First-principles data

[r2SCAN+rVV10] a-Sb–Te (37 at.% Sb and 63 at.% Te) (remark: a learned potential made the glass; this method failed its lab check; its conductivities tend to be low): harmonic (Allen-Feldman) thermal conductivity at 100 K = 0.159 W m⁻¹ K⁻¹, harmonic (Allen-Feldman) thermal conductivity at 150 K = 0.166 W m⁻¹ K⁻¹, harmonic (Allen-Feldman) thermal conductivity at 200 K = 0.169 W m⁻¹ K⁻¹, harmonic (Allen-Feldman) thermal conductivity at 250 K = 0.170 W m⁻¹ K⁻¹, harmonic (Allen-Feldman) thermal conductivity at 400 K = 0.171 W m⁻¹ K⁻¹, harmonic (Allen-Feldman) thermal conductivity at 500 K = 0.172 W m⁻¹ K⁻¹
[r2SCAN+rVV10] amorphous Sb33Ge32S35 (remark: a learned potential made the glass; this method failed its lab check; its conductivities tend to be low): harmonic (Allen-Feldman) thermal conductivity at 100 K = 0.156 W m⁻¹ K⁻¹, harmonic (Allen-Feldman) thermal conductivity at 150 K = 0.167 W m⁻¹ K⁻¹, harmonic (Allen-Feldman) thermal conductivity at 200 K = 0.172 W m⁻¹ K⁻¹, harmonic (Allen-Feldman) thermal conductivity at 250 K = 0.174 W m⁻¹ K⁻¹, harmonic (Allen-Feldman) thermal conductivity at 400 K = 0.177 W m⁻¹ K⁻¹, harmonic (Allen-Feldman) thermal conductivity at 500 K = 0.178 W m⁻¹ K⁻¹
[r2SCAN+rVV10] a-As–Te–Se–S (13 at.% As, 15 at.% Te, 41 at.% Se and 31 at.% S) (remark: a learned potential made the glass; this method failed its lab check; its conductivities tend to be low): harmonic (Allen-Feldman) thermal conductivity at 100 K = 0.124 W m⁻¹ K⁻¹, harmonic (Allen-Feldman) thermal conductivity at 150 K = 0.129 W m⁻¹ K⁻¹, harmonic (Allen-Feldman) thermal conductivity at 200 K = 0.131 W m⁻¹ K⁻¹, harmonic (Allen-Feldman) thermal conductivity at 250 K = 0.132 W m⁻¹ K⁻¹, harmonic (Allen-Feldman) thermal conductivity at 400 K = 0.134 W m⁻¹ K⁻¹, harmonic (Allen-Feldman) thermal conductivity at 500 K = 0.134 W m⁻¹ K⁻¹
[r2SCAN+rVV10] a-HfAlOx (Hf:Al = 76:24) (remark: a learned potential made the glass; this method failed its lab check; its conductivities tend to be low): harmonic (Allen-Feldman) thermal conductivity at 600 K = 0.998 W m⁻¹ K⁻¹
[r2SCAN+rVV10] an amorphous solid of 34.0% N, 66.0% Si by atoms, at 3.3 g/cm³ (remark: a learned potential made the glass; the glass is under strong stress; this method failed its lab check; its conductivities tend to be low): harmonic (Allen-Feldman) thermal conductivity at 100 K = 0.481 W m⁻¹ K⁻¹, harmonic (Allen-Feldman) thermal conductivity at 150 K = 0.717 W m⁻¹ K⁻¹, harmonic (Allen-Feldman) thermal conductivity at 200 K = 0.874 W m⁻¹ K⁻¹, harmonic (Allen-Feldman) thermal conductivity at 250 K = 0.979 W m⁻¹ K⁻¹, harmonic (Allen-Feldman) thermal conductivity at 400 K = 1.14 W m⁻¹ K⁻¹, harmonic (Allen-Feldman) thermal conductivity at 500 K = 1.18 W m⁻¹ K⁻¹
[r2SCAN+rVV10] a-SnInGeOx (Sn:In:Ge = 49:35:16) (remark: a learned potential made the glass; this method failed its lab check; its conductivities tend to be low): harmonic (Allen-Feldman) thermal conductivity at 100 K = 0.436 W m⁻¹ K⁻¹, harmonic (Allen-Feldman) thermal conductivity at 150 K = 0.577 W m⁻¹ K⁻¹, harmonic (Allen-Feldman) thermal conductivity at 200 K = 0.675 W m⁻¹ K⁻¹, harmonic (Allen-Feldman) thermal conductivity at 250 K = 0.744 W m⁻¹ K⁻¹, harmonic (Allen-Feldman) thermal conductivity at 400 K = 0.851 W m⁻¹ K⁻¹, harmonic (Allen-Feldman) thermal conductivity at 500 K = 0.884 W m⁻¹ K⁻¹
[r2SCAN+rVV10] a-Si–Sb–Te–S (16 at.% Si, 12 at.% Sb, 49 at.% Te and 23 at.% S) (remark: a learned potential made the glass; this method failed its lab check; its conductivities tend to be low): harmonic (Allen-Feldman) thermal conductivity at 100 K = 0.109 W m⁻¹ K⁻¹, harmonic (Allen-Feldman) thermal conductivity at 150 K = 0.114 W m⁻¹ K⁻¹, harmonic (Allen-Feldman) thermal conductivity at 200 K = 0.116 W m⁻¹ K⁻¹, harmonic (Allen-Feldman) thermal conductivity at 250 K = 0.117 W m⁻¹ K⁻¹, harmonic (Allen-Feldman) thermal conductivity at 400 K = 0.119 W m⁻¹ K⁻¹, harmonic (Allen-Feldman) thermal conductivity at 500 K = 0.119 W m⁻¹ K⁻¹
[r2SCAN+rVV10] a-Ge–As–Se (21 at.% Ge, 46 at.% As and 33 at.% Se) (remark: a learned potential made the glass; this method failed its lab check; its conductivities tend to be low): harmonic (Allen-Feldman) thermal conductivity at 100 K = 0.139 W m⁻¹ K⁻¹, harmonic (Allen-Feldman) thermal conductivity at 150 K = 0.149 W m⁻¹ K⁻¹, harmonic (Allen-Feldman) thermal conductivity at 200 K = 0.153 W m⁻¹ K⁻¹, harmonic (Allen-Feldman) thermal conductivity at 250 K = 0.156 W m⁻¹ K⁻¹, harmonic (Allen-Feldman) thermal conductivity at 400 K = 0.158 W m⁻¹ K⁻¹, harmonic (Allen-Feldman) thermal conductivity at 500 K = 0.159 W m⁻¹ K⁻¹
[r2SCAN+rVV10] a-SiC (atomic ratio Si:C = 42:58, 2.608 g/cc) (remark: a learned potential made the glass; this method failed its lab check; its conductivities tend to be low): harmonic (Allen-Feldman) thermal conductivity at 100 K = 0.492 W m⁻¹ K⁻¹, harmonic (Allen-Feldman) thermal conductivity at 150 K = 0.780 W m⁻¹ K⁻¹, harmonic (Allen-Feldman) thermal conductivity at 200 K = 0.983 W m⁻¹ K⁻¹, harmonic (Allen-Feldman) thermal conductivity at 250 K = 1.12 W m⁻¹ K⁻¹, harmonic (Allen-Feldman) thermal conductivity at 400 K = 1.33 W m⁻¹ K⁻¹, harmonic (Allen-Feldman) thermal conductivity at 500 K = 1.40 W m⁻¹ K⁻¹
[r2SCAN+rVV10] a-Ge–Se–S (25 at.% Ge, 70 at.% Se and 5 at.% S) (remark: a learned potential made the glass; this method failed its lab check; its conductivities tend to be low): harmonic (Allen-Feldman) thermal conductivity at 600 K = 0.134 W m⁻¹ K⁻¹
[r2SCAN+rVV10] a-Sb–Te–Se (35 at.% Sb, 30 at.% Te and 35 at.% Se) (remark: a learned potential made the glass; this method failed its lab check; its conductivities tend to be low): harmonic (Allen-Feldman) thermal conductivity at 600 K = 0.164 W m⁻¹ K⁻¹
[r2SCAN+rVV10] a-PbNbBiOx (Pb:Nb:Bi = 38:32:30) (remark: a learned potential made the glass; this method failed its lab check; its conductivities tend to be low): harmonic (Allen-Feldman) thermal conductivity at 600 K = 0.502 W m⁻¹ K⁻¹
[r2SCAN+rVV10] a-HfTiLaOx (Hf:Ti:La = 65:19:16) (remark: a learned potential made the glass; this method failed its lab check; its conductivities tend to be low): harmonic (Allen-Feldman) thermal conductivity at 100 K = 0.388 W m⁻¹ K⁻¹, harmonic (Allen-Feldman) thermal conductivity at 150 K = 0.540 W m⁻¹ K⁻¹, harmonic (Allen-Feldman) thermal conductivity at 200 K = 0.657 W m⁻¹ K⁻¹, harmonic (Allen-Feldman) thermal conductivity at 250 K = 0.742 W m⁻¹ K⁻¹, harmonic (Allen-Feldman) thermal conductivity at 400 K = 0.880 W m⁻¹ K⁻¹, harmonic (Allen-Feldman) thermal conductivity at 500 K = 0.923 W m⁻¹ K⁻¹
[r2SCAN+rVV10] a-TaHfZrAlOx (Ta:Hf:Zr:Al = 41:27:27:5) (remark: a learned potential made the glass; this method failed its lab check; its conductivities tend to be low): harmonic (Allen-Feldman) thermal conductivity at 100 K = 0.405 W m⁻¹ K⁻¹, harmonic (Allen-Feldman) thermal conductivity at 150 K = 0.563 W m⁻¹ K⁻¹, harmonic (Allen-Feldman) thermal conductivity at 200 K = 0.681 W m⁻¹ K⁻¹, harmonic (Allen-Feldman) thermal conductivity at 250 K = 0.768 W m⁻¹ K⁻¹, harmonic (Allen-Feldman) thermal conductivity at 400 K = 0.914 W m⁻¹ K⁻¹, harmonic (Allen-Feldman) thermal conductivity at 500 K = 0.961 W m⁻¹ K⁻¹
[r2SCAN+rVV10] amorphous germanium titanium oxide (Ti/(Ge+Ti) = 0.39) (remark: a learned potential made the glass; this method failed its lab check; its conductivities tend to be low): harmonic (Allen-Feldman) thermal conductivity at 100 K = 0.412 W m⁻¹ K⁻¹, harmonic (Allen-Feldman) thermal conductivity at 150 K = 0.543 W m⁻¹ K⁻¹, harmonic (Allen-Feldman) thermal conductivity at 200 K = 0.631 W m⁻¹ K⁻¹, harmonic (Allen-Feldman) thermal conductivity at 250 K = 0.693 W m⁻¹ K⁻¹, harmonic (Allen-Feldman) thermal conductivity at 400 K = 0.801 W m⁻¹ K⁻¹, harmonic (Allen-Feldman) thermal conductivity at 500 K = 0.837 W m⁻¹ K⁻¹
[r2SCAN+rVV10] a-Sb–Te–Se (35 at.% Sb, 27 at.% Te and 38 at.% Se) (remark: a learned potential made the glass; this method failed its lab check; its conductivities tend to be low): harmonic (Allen-Feldman) thermal conductivity at 100 K = 0.154 W m⁻¹ K⁻¹, harmonic (Allen-Feldman) thermal conductivity at 150 K = 0.162 W m⁻¹ K⁻¹, harmonic (Allen-Feldman) thermal conductivity at 200 K = 0.165 W m⁻¹ K⁻¹, harmonic (Allen-Feldman) thermal conductivity at 250 K = 0.167 W m⁻¹ K⁻¹, harmonic (Allen-Feldman) thermal conductivity at 400 K = 0.168 W m⁻¹ K⁻¹, harmonic (Allen-Feldman) thermal conductivity at 500 K = 0.169 W m⁻¹ K⁻¹
[r2SCAN+rVV10] amorphous Ge44S56 (remark: a learned potential made the glass; this method failed its lab check; its conductivities tend to be low): harmonic (Allen-Feldman) thermal conductivity at 600 K = 0.253 W m⁻¹ K⁻¹
[r2SCAN+rVV10] amorphous Ta52Ba19Ti17Zr12 oxide (remark: a learned potential made the glass; this method failed its lab check; its conductivities tend to be low): harmonic (Allen-Feldman) thermal conductivity at 600 K = 0.759 W m⁻¹ K⁻¹
[r2SCAN+rVV10] a-(Hf₀.₅₃Zr₀.₄₇)O₂ (remark: a learned potential made the glass; this method failed its lab check; its conductivities tend to be low): harmonic (Allen-Feldman) thermal conductivity at 100 K = 0.431 W m⁻¹ K⁻¹, harmonic (Allen-Feldman) thermal conductivity at 150 K = 0.607 W m⁻¹ K⁻¹, harmonic (Allen-Feldman) thermal conductivity at 200 K = 0.738 W m⁻¹ K⁻¹, harmonic (Allen-Feldman) thermal conductivity at 250 K = 0.831 W m⁻¹ K⁻¹, harmonic (Allen-Feldman) thermal conductivity at 400 K = 0.978 W m⁻¹ K⁻¹, harmonic (Allen-Feldman) thermal conductivity at 500 K = 1.02 W m⁻¹ K⁻¹
[r2SCAN+rVV10] amorphous Y63Sc21Zr9Hf7 oxide (remark: a learned potential made the glass; this method failed its lab check; its conductivities tend to be low): harmonic (Allen-Feldman) thermal conductivity at 100 K = 0.486 W m⁻¹ K⁻¹, harmonic (Allen-Feldman) thermal conductivity at 150 K = 0.675 W m⁻¹ K⁻¹, harmonic (Allen-Feldman) thermal conductivity at 200 K = 0.803 W m⁻¹ K⁻¹, harmonic (Allen-Feldman) thermal conductivity at 250 K = 0.889 W m⁻¹ K⁻¹, harmonic (Allen-Feldman) thermal conductivity at 400 K = 1.02 W m⁻¹ K⁻¹, harmonic (Allen-Feldman) thermal conductivity at 500 K = 1.05 W m⁻¹ K⁻¹
[r2SCAN+rVV10] a-As–Sb–Se (39 at.% As, 24 at.% Sb and 37 at.% Se) (remark: a learned potential made the glass; this method failed its lab check; its conductivities tend to be low): harmonic (Allen-Feldman) thermal conductivity at 100 K = 0.145 W m⁻¹ K⁻¹, harmonic (Allen-Feldman) thermal conductivity at 150 K = 0.153 W m⁻¹ K⁻¹, harmonic (Allen-Feldman) thermal conductivity at 200 K = 0.157 W m⁻¹ K⁻¹, harmonic (Allen-Feldman) thermal conductivity at 250 K = 0.159 W m⁻¹ K⁻¹, harmonic (Allen-Feldman) thermal conductivity at 400 K = 0.161 W m⁻¹ K⁻¹, harmonic (Allen-Feldman) thermal conductivity at 500 K = 0.161 W m⁻¹ K⁻¹
[r2SCAN+rVV10] a-TiSiNbOx (Ti:Si:Nb = 35:33:32) (remark: a learned potential made the glass; this method failed its lab check; its conductivities tend to be low): harmonic (Allen-Feldman) thermal conductivity at 100 K = 0.407 W m⁻¹ K⁻¹, harmonic (Allen-Feldman) thermal conductivity at 150 K = 0.556 W m⁻¹ K⁻¹, harmonic (Allen-Feldman) thermal conductivity at 200 K = 0.660 W m⁻¹ K⁻¹, harmonic (Allen-Feldman) thermal conductivity at 250 K = 0.736 W m⁻¹ K⁻¹, harmonic (Allen-Feldman) thermal conductivity at 400 K = 0.872 W m⁻¹ K⁻¹, harmonic (Allen-Feldman) thermal conductivity at 500 K = 0.920 W m⁻¹ K⁻¹
[r2SCAN+rVV10] a-In–Se (11 at.% In and 89 at.% Se) (remark: a learned potential made the glass; this method failed its lab check; its conductivities tend to be low): harmonic (Allen-Feldman) thermal conductivity at 600 K = 0.141 W m⁻¹ K⁻¹
[r2SCAN+rVV10] a-ZrSiSrOx (Zr:Si:Sr = 76:15:9) (remark: a learned potential made the glass; this method failed its lab check; its conductivities tend to be low): harmonic (Allen-Feldman) thermal conductivity at 100 K = 0.457 W m⁻¹ K⁻¹, harmonic (Allen-Feldman) thermal conductivity at 150 K = 0.640 W m⁻¹ K⁻¹, harmonic (Allen-Feldman) thermal conductivity at 200 K = 0.768 W m⁻¹ K⁻¹, harmonic (Allen-Feldman) thermal conductivity at 250 K = 0.858 W m⁻¹ K⁻¹, harmonic (Allen-Feldman) thermal conductivity at 400 K = 1.00 W m⁻¹ K⁻¹, harmonic (Allen-Feldman) thermal conductivity at 500 K = 1.04 W m⁻¹ K⁻¹
[r2SCAN+rVV10] amorphous B57N38H5 at 3.420 g/cm³ (remark: a learned potential made the glass; the glass is under strong stress; this method failed its lab check; its conductivities tend to be low): harmonic (Allen-Feldman) thermal conductivity at 600 K = 3.74 W m⁻¹ K⁻¹
[r2SCAN+rVV10] amorphous hafnium titanium oxide (Ti/(Hf+Ti) = 0.35) (remark: a learned potential made the glass; this method failed its lab check; its conductivities tend to be low): harmonic (Allen-Feldman) thermal conductivity at 100 K = 0.403 W m⁻¹ K⁻¹, harmonic (Allen-Feldman) thermal conductivity at 150 K = 0.580 W m⁻¹ K⁻¹, harmonic (Allen-Feldman) thermal conductivity at 200 K = 0.719 W m⁻¹ K⁻¹, harmonic (Allen-Feldman) thermal conductivity at 250 K = 0.822 W m⁻¹ K⁻¹, harmonic (Allen-Feldman) thermal conductivity at 400 K = 0.993 W m⁻¹ K⁻¹, harmonic (Allen-Feldman) thermal conductivity at 500 K = 1.05 W m⁻¹ K⁻¹
[r2SCAN+rVV10] a-Ge–Sb–Se (25 at.% Ge, 18 at.% Sb and 57 at.% Se) (remark: a learned potential made the glass; this method failed its lab check; its conductivities tend to be low): harmonic (Allen-Feldman) thermal conductivity at 600 K = 0.166 W m⁻¹ K⁻¹
[r2SCAN+rVV10] a-SiGeAlOx (Si:Ge:Al = 59:24:17) (remark: a learned potential made the glass; this method failed its lab check; its conductivities tend to be low): harmonic (Allen-Feldman) thermal conductivity at 100 K = 0.421 W m⁻¹ K⁻¹, harmonic (Allen-Feldman) thermal conductivity at 150 K = 0.563 W m⁻¹ K⁻¹, harmonic (Allen-Feldman) thermal conductivity at 200 K = 0.657 W m⁻¹ K⁻¹, harmonic (Allen-Feldman) thermal conductivity at 250 K = 0.724 W m⁻¹ K⁻¹, harmonic (Allen-Feldman) thermal conductivity at 400 K = 0.841 W m⁻¹ K⁻¹, harmonic (Allen-Feldman) thermal conductivity at 500 K = 0.883 W m⁻¹ K⁻¹
[r2SCAN+rVV10] a-Ge–Si–Sb–S (50 at.% Ge, 6 at.% Si, 14 at.% Sb and 30 at.% S) (remark: a learned potential made the glass; this method failed its lab check; its conductivities tend to be low): harmonic (Allen-Feldman) thermal conductivity at 100 K = 0.194 W m⁻¹ K⁻¹, harmonic (Allen-Feldman) thermal conductivity at 150 K = 0.213 W m⁻¹ K⁻¹, harmonic (Allen-Feldman) thermal conductivity at 200 K = 0.221 W m⁻¹ K⁻¹, harmonic (Allen-Feldman) thermal conductivity at 250 K = 0.225 W m⁻¹ K⁻¹, harmonic (Allen-Feldman) thermal conductivity at 400 K = 0.230 W m⁻¹ K⁻¹, harmonic (Allen-Feldman) thermal conductivity at 500 K = 0.231 W m⁻¹ K⁻¹
[r2SCAN+rVV10] a-Si-Y-Al-O-N (cation ratio Si:Y:Al = 49:30:21, N/(N+O) = 0.32) (remark: a learned potential made the glass; this method failed its lab check; its conductivities tend to be low): harmonic (Allen-Feldman) thermal conductivity at 600 K = 1.05 W m⁻¹ K⁻¹
[r2SCAN+rVV10] a-Ge–Sb–S (8 at.% Ge, 26 at.% Sb and 66 at.% S) (remark: a learned potential made the glass; this method failed its lab check; its conductivities tend to be low): harmonic (Allen-Feldman) thermal conductivity at 600 K = 0.185 W m⁻¹ K⁻¹
[r2SCAN+rVV10] amorphous Si73La27 oxide (remark: a learned potential made the glass; this method failed its lab check; its conductivities tend to be low): harmonic (Allen-Feldman) thermal conductivity at 600 K = 0.815 W m⁻¹ K⁻¹